reaction Ir(CH2CHCHCH2)(Cp)* → Ir(CH2CHCHCH2)* + (Cp)* on Ir(211) precovered with 7.7 NH per nm², supercell area of 1.82 nm²
functional: harmonic transition-state theory on rev-vdW-DF2
remark: this method missed its lab check on clean surfaces' barriers; may be too fast, as any rise to the separated fragments isn't counted
decadic logarithm of the forward rate coefficient in s⁻¹ at 200 °C: 0.5
decadic logarithm of the forward rate coefficient in s⁻¹ at 300 °C: 2.5
decadic logarithm of the forward rate coefficient in s⁻¹ at 400 °C: 3.9

the reaction cod* + O* → cyclo[CCH2CH2CHCHCH2CH2CH]* + OH* on Rh(100), cod: 1,5-cyclooctadiene
functional: harmonic transition-state theory on RPBE//rev-vdW-DF2
log₁₀(k1/s⁻¹), forward step, per site with θ = 1 for each adsorbed reactant, T = 200 °C: 3.8
log₁₀(k1/s⁻¹), forward step, per site with θ = 1 for each adsorbed reactant, T = 300 °C: 5.3
log₁₀(k1/s⁻¹), forward step, per site with θ = 1 for each adsorbed reactant, T = 400 °C: 6.4
log10(k_rev/s⁻¹) at 300 °C, per site at unit coverages: 2.6

reaction Ru(acac)2(CO)2* + O* → Ru(CH3C(O)CHC(CH2)O)(acac)(CO)2* + OH* on Ru(0001) precovered with 7.5 O per nm², 1.59 nm² cell, acac: acetylacetonate
functional: harmonic transition-state theory on rev-vdW-DF2
remark: this method missed its lab check on clean surfaces' barriers; may be too fast, as any rise to the separated fragments isn't counted
log₁₀(k1/s⁻¹), forward step, per site with θ = 1 for each adsorbed reactant, T = 200 °C: 2.6
log₁₀(k1/s⁻¹), forward step, per site with θ = 1 for each adsorbed reactant, T = 300 °C: 4.4
log₁₀(k1/s⁻¹), forward step, per site with θ = 1 for each adsorbed reactant, T = 400 °C: 5.7

MoO₂F₂* → MoOF₂* + O* on Mo(110) precovered with 10.7 F/nm², supercell area of 1.12 nm²
functional: harmonic transition-state theory on RPBE//rev-vdW-DF2
remark: the layer rearranges into a higher form than its reference, and a lower one may exist; the layer has a lower arrangement that the search missed; only an estimate, as no saddle converged; may be too fast, as any rise to the separated fragments isn't counted
decadic logarithm of the forward rate coefficient in s⁻¹ at 200 °C: 11.3
decadic logarithm of the forward rate coefficient in s⁻¹ at 300 °C: 11.6
decadic logarithm of the forward rate coefficient in s⁻¹ at 400 °C: 11.7

reaction Al(CH₃)* → Al* + CH₃* on Al-terminated NiAl(100)
functional: harmonic transition-state theory on r²SCAN+rVV10//rev-vdW-DF2
remark: the same calculation in rev-vdW-DF2 missed its lab check on barriers; only an estimate, as no saddle converged
decadic logarithm of the forward rate coefficient in s⁻¹ at 200 °C: 3.0
decadic logarithm of the forward rate coefficient in s⁻¹ at 300 °C: 4.5
decadic logarithm of the forward rate coefficient in s⁻¹ at 400 °C: 5.5
log10(k_rev/s⁻¹) at 300 °C, per site at unit coverages: 2.6